DFT results

Within r²SCAN+D3(BJ)-ATM, a Na_Ca center in orthorhombic CaF2 (space group Pnma, no. 62) (substitution level 1/8) is found to have a calculated largest eigenvalue gap in the neighborhood of the Fermi level of 8.699 eV and a calculated energy gap between occupied and unoccupied states of 0.000 eV. In the lab, undoped CaF2 (Fm-3m) shows a band gap of 12.5 eV.
Within r²SCAN+SOC, the monoclinic Sc4BBrCl4(010) surface (space group C2/m, no. 12) (3.6 Å thick layer) is found to have a valence band maximum below the vacuum level of 3.06 eV.